DFT results

compound  case  theory  remark  doping reaction energy (reactant: bixbyite Y2O3, by-product: monoclinic HfO2) [eV per Y]  doping-induced change in vacuum-level offset (absolute value) [eV]
a free-standing (-111) film of 6 cation layers cut from monoclinic (P21/c) Hf0.5Zr0.5O2  Hf and Zr in alternate planes, bare, doped with 2 Y for Hf and 1 O vacancy per 44 Å² cell, dopants in the middle layers  LDA on r²SCAN+rVV10 geometries  not checked against measurements  0.667  0.39